crystal	symmetry	system	method	remark	result
hydroxylated h-La2O3(0001) slab carrying 10.0 OH groups per nm²	-	band of the La-O stretch of OH bonded to two La and Mo (mixed with the antisymmetric La-O stretch of O bonded to three La and Mo; one mode per cell) at the reacting site after the step O-H* + MoO2Cl2 → O-MoO2Cl* + HCl, simulation cell of 1.2 nm²	PBEsol	not checked against measurements; one of several forms of this termination; the product may have lower forms; rough, from few k-points	infrared band strength per cell, summed over the two in-plane axes 2.8 km/mol
rutile TiO2	P42/mnm	Ni on Ti's site, charge -1, spin 1/2, about C2h symmetry, nucleus: Ni with 6 O at 1.91 to 2.05 Å, part of the defect and with the most spin	r2SCAN on HSE06 geometries	transition-metal guests' couplings missed their lab check; the orbital term is left out, and may be large	b(⁶¹Ni) (A∥ = a_iso + 2b) -65.0 MHz
Rh	Fm-3m, #225	random distribution of Cu on the Rh sublattice, mean over directions with stationary atoms, 5.8 defects for every 100 sites of the host lattice	PBEsol + Kubo-Greenwood	-	residual resistivity ρ0 14.3 μΩ cm; concentration-normalised residual resistivity of the defects 2.5 μΩ cm per % of sites
amorphous Ga-Zn-O with Ga:Zn = 1:2	-	O atom (bonded to 4 Zn; 3.84 Å from the defect) at an O vacancy with one H 3.8 Å away (charge -1; as H on metal; the missing O was bonded to 2 Ga and 1 Zn; the metals nearest to the vacant site are Zn at 1.7 Å, Ga at 1.8 Å, Zn at 2.1 Å, Zn at 2.4 Å and Zn at 2.8 Å)	r2SCAN	not checked against measurements; a learned potential made the glass; metals trap two of the electrons, and in HSE06 such forms are almost never as stable as charge +1; without the cell's charged background, about 0.2 eV higher per unit of positive charge; with the core hole its sign may differ	O 1s XPS binding energy shift (initial-state approximation) referenced to the mean of all O sites in the defect-free film 0.03 eV; initial-state contribution to the O 1s binding energy shift, referenced to the same atom with no defect present -0.07 eV
amorphous In-Ga-O with In:Ga = 3:1	-	O atom (bonded to 3 In; 3.10 Å from the defect) at an O vacancy holding two H (charge 0; as two H on metals; the missing O was bonded to 3 In and 1 Ga; nearest metals In at 2.1 Å, Ga at 2.2 Å, In at 2.3 Å, In at 2.4 Å and In at 3.3 Å)	LAK on r2SCAN geometries	such values missed their lab check; a learned potential made the glass	¹⁷O NMR quadrupolar coupling parameter C_Q 4.35 MHz
α-cristobalite SiO2(101) surface with 4.9 single silanol groups/nm²	-	reaction O-Zr(MeCp)2(OMe)* + H2O → O-Zr(MeCp)2(OH)* + MeOH (co-reactant's ligand exchange; following O-H* + Zr(MeCp)2Me(OMe) → O-Zr(MeCp)2(OMe)* + CH4; the grafted Zr is bonded to one O of the surface), simulation cell of area 1.63 nm²	r2SCAN+rVV10	-	ε_HOMO of the starting slab relative to the vacuum level -5.47 eV; E_LUMO − E_vac of the slab before reaction -1.69 eV; outward dipole moment of the cell at the transition state relative to the unreacted surface 0.11 e Å; Hirshfeld partial charge of the reacting Zr at the TS 0.96 e
gas-phase metathesis MoF5 + Al(N(CH3)2)3 → Mo(N(CH3)2)F4 + Al(N(CH3)2)2F	-	-	ωB97X-D3(BJ)	-	ΔS_rxn at 298 K and 1 bar 7.1 J/(mol K); ΔZPE of reaction 3.5 kJ mol⁻¹
ZrCl4 adsorbed on bare ZrN(100)	-	coverage 0.73 per nm², intact	rev-vdW-DF2	-	closest bonding distance of adsorbate Zr to surface N 2.14 Å
amorphous InGaZnO4	-	reaction In-O + NH3 → In-NH2 + H-O of one molecule with one In-O bond, at one 2.12 Å bond picked for a low transition state, with the attacked In bonded to 6 O, and the leaving O to 1 Zn and 2 In at angles of 116° and 138° to the bond	r2SCAN+rVV10	barely checked against measurements; a learned potential made the glass; other bonds change too; probably about 0.2 eV too low, to judge by coupled cluster on molecules; the search is unsure in glasses with a metal; includes the molecule's move from another atom, where it may react more easily	activation energy relative to the molecule's lowest-energy state next to the bond 0.42 eV
an extra Ni atom in hydrogenated amorphous carbon (a-C:H) with 36% H	-	charge -1, Fermi level at mid-gap, mean over cells' lowest sites	r2SCAN+rVV10 on r2SCAN geometries	not checked against measurements; the glass is a bond-switching model	solution energy relative to bulk Ni 2.11 eV; solution energy relative to a free Ni atom -2.74 eV
hydroxylated α-Al2O3(0001) (15.3 bridging OH/nm²)	-	band of the symmetric Mo-O stretch of O bonded to two Al and Mo (mixed with the skeletal bend at Al bonded to six O; bend of OH bonded to two Al; one mode per cell) at the reacting site before the step O-H* + (O)2MoF4* → (O)3MoF3* + HF (earlier: MoF6 binds at O-H and loses F as HF, then the grafted group loses F as HF to another O-H), simulation cell of 1.4 nm²	rev-vdW-DF2	-	average length of the bonds undergoing the stretching vibration 1.855 Å
2H-MoTe2 (P63/mmc) with Nb on 2% of the Mo sites (2.6×10²⁰ cm⁻³)	-	bulk layered crystal, periodic array of neutral dopants, at the undoped r2SCAN+rVV10 lattice, no spin-orbit coupling	TASK on r2SCAN+rVV10 geometries	not checked against measurements	Fermi level penetration into the valence band (rigid bands of the pure host, same hole density) 0.090 eV; DOS at the Fermi level in the rigid-band approximation (undoped host, same hole density) 5.7e+21 per eV per cm³
wurtzite GaN	P6_3mc, #186	lithium at the gallium position (LiGa), charge state 0, 2 unpaired spins, isotropic average	HSE06 (partly with r2SCAN force constants) + T-matrix and Boltzmann transport	the same calculation in r2SCAN missed its lab check; leaves out scattering by the defect's spin or reorientation; the change in the bonds probably reaches beyond the atoms calculated; from a small supercell, whose images affect the defect strongly; rough, as its distortion may be an artifact of one k-point	κL at 300 K with 1 × 10¹⁷ defects/cm³ 238 W m⁻¹ K⁻¹; kL (300 K, defect conc. 1e18 cm⁻³) 232 W m⁻¹ K⁻¹; phonon contribution to the thermal conductivity at 300 K with 1 × 10¹⁹ defects per cm³ 190 W m⁻¹ K⁻¹; kph (300 K, defect conc. 1e20 cm⁻³) 90.3 W m⁻¹ K⁻¹
gaseous Mo(CO)5(thf)	-	name: pentacarbonyl(tetrahydrofuran)molybdenum	ωB97X-D3(BJ)	-	zero-point energy correction 4.390 eV
Si	Fd-3m	ordered alloy with N on 1 of 16 Si sites, neutral Si15N cell of symmetry R3m, in shear on (111) along [11-2], other stresses relaxed	r2SCAN	the cell distorts with no load, and only one orientation of that was followed	τ_true at shear strain γ = 15.8% 5.31 GPa; τ_true at shear strain γ = 16.2% 5.32 GPa
cubic Sc2O3	Ia-3	Mg on Sc's site next to Zr on Sc's site, charge 0, on the Sc site with 6 O at 2.12 Å and the Sc site with 6 O at 2.08 to 2.16 Å, atom: Mg with 6 O at 2.09 to 2.17 Å, part of the defect	r2SCAN ΔSCF	such values missed their lab check, which had only other elements; the frozen core may make Mg's shifts 10 to 20% too large	Mg 2p binding energy minus that of magnesium substituting for scandium in charge state -1 0.32 eV; initial-state component of the Mg 2p XPS chemical shift, referenced to magnesium substituting for scandium in the -1 charge state 0.31 eV; final-state contribution to the Mg 2p core-level shift relative to Mg on the Sc site in charge state -1 0.01 eV
addition of neutral H3PO4 to [ReO3(OH)(H2O)] yielding [ReO3(H2PO4)(H2O)2] in aqueous medium	-	ligand, in any protonation state: phosphate	PBE0-D3(BJ)/SMD//B3LYP-D4 with 12 explicit outer waters	not checked against measurements, and ωB97M-V/SMD's mean absolute error on binding constants is 2.5 log units; a species may have a lower form	log Keq at 25 °C -1.5
amorphous In-Zn-O with In:Zn = 1:1	-	O vacancy (charge +2)	r2SCAN	not checked against measurements; a learned potential made the glass; without the cell's charged background, about 0.2 eV higher per unit of positive charge; with the core hole its sign may differ; some sites aren't minima in HSE06; some sites include a lasting rearrangement of the glass	initial-state O 1s BE shift (avg. over O within 4 Å of the defect vs. same atoms without it, avg. of 32 sites) 0.14 eV; initial-state O 1s binding energy shift (averaged over O atoms within 4 Å of the defect, relative to the same atoms in the defect-free structure, minimum of 32 sites) -0.25 eV; ΔBE(O 1s) (initial state, with defect minus without for the same atoms, mean over O at r ≤ 4 Å from the defect, max over 32 sites) 0.42 eV
decomposition of adsorbed CCC to adsorbed C2 and adsorbed atomic carbon on the Ni(111) surface	-	-	harmonic transition-state theory on r2SCAN+rVV10//rev-vdW-DF2	the same calculation in rev-vdW-DF2 missed its lab check on barriers; the surface itself rearranges	log10 of the forward rate coefficient in s⁻¹ at 200 °C -3.4; log10 of the forward rate coefficient in s⁻¹ at 300 °C -0.5; log10 of the forward rate coefficient in s⁻¹ at 400 °C 1.4
amorphous Ga-Zn-O with Ga:Zn = 2:1	-	Ga atom (bonded to 4 O at 1.83 to 1.93 Å), pristine structure from quench run 7	LAK on r2SCAN geometries	such values missed their lab check; a learned potential made the glass; the sign means little, as η is near 1	NQCC C_Q for Ga-71 18.9 MHz
monoclinic HfO2	P21/c	Hg on Hf's site, charge -1, spin 1/2, about C1 symmetry, nucleus: O with 2 Hf at 2.01 to 2.07 Å and 1 Hg at 2.12 Å, 2.69 Å from the atom with the most spin	HSE06	-	¹⁷O HFC principal value Aii (lowest in magnitude) -16.0 MHz; intermediate-magnitude principal value of the ¹⁷O hyperfine tensor -17.0 MHz; principal component of A(¹⁷O) with the largest absolute value -122 MHz; core-polarization contribution to the ¹⁷O isotropic hyperfine coupling constant 30.1 MHz
bare Ge(111)-(2×2) surface with adatoms	-	neutral Se atom on Ge's site, surface supercell of 1.66 nm²	RPBE//r2SCAN+rVV10	r2SCAN+rVV10 missed its lab check	E_seg(L6→L1, threefold), negative for favourable segregation -1.86 eV; E_seg(6→3), negative = favourable -0.95 eV
aqueous cleavage of the Ge-Ge bond of GeH2-Ge on an edge of a ten-atom cage cut from germanium and capped with H, as on a (100) face (a cluster model of germanium) by F⁻	-	3 additional explicit water molecules, 1 M etchant, direct pathway without adduct formation	PBE0-D3(BJ)/SMD//B3LYP-D4	this method missed its lab check	ΔG of the reactant complex vs. separated reactants (25 °C) 30.3 kJ mol⁻¹; ΔG_INT1 vs. separate reactants (broken bond, new group on the central atom, 25 °C) 134.5 kJ mol⁻¹; G(INT2) − G(separated reactants) at 25 °C (bond broken, new group on the center) 140.7 kJ mol⁻¹; ΔG(isolated reactants → TS3) at 25 °C with Ge-F bond breaking and H transfer in TS3 159.4 kJ mol⁻¹; Gibbs free energy of the product complex relative to the separated reactants at 25 °C 101.4 kJ mol⁻¹
tetragonal rutile O2Sn	-	sulfur at the oxygen position (SO), N↑ − N↓ equivalent to 1 μB at q = +5 and 0 μB at q = +4	HSE06	one charge is never the lowest (negative U); the same atoms are lower as another defect; it has rearranged away from the named sites; an unsure charge correction	mass-weighted displacement ΔQ between charge states +5 and +4 7.29 amu^½ Å; max. atomic displacement, +5/+4 0.55 Å